At the DFT (PBEsol) level, Ti segregated to the Σ3 (111)[1-10] symmetric tilt GB in body-centred cubic W (solute concentration per unit boundary area: 1.44 nm⁻²) (remark: the same calculation in r2SCAN missed its lab check; the solute's site lies off the boundary plane) shows a segregation energy at the most favorable segregation site, referenced to the lowest-energy bulk W site (negative means segregation is favorable) of 0.21 eV.
According to r2SCAN meta-GGA, O diffusion along the coherent interface of W(001) with TiN(001) (1:1 supercell match, relative rotation 0°, with the strain (5.9% and 5.9%) applied to TiN) (remark: this method missed its lab check; an idealized interface) has a ΔE for moving the solute from its most stable bulk W site to the segregation site (negative = downhill) of -1.61 eV.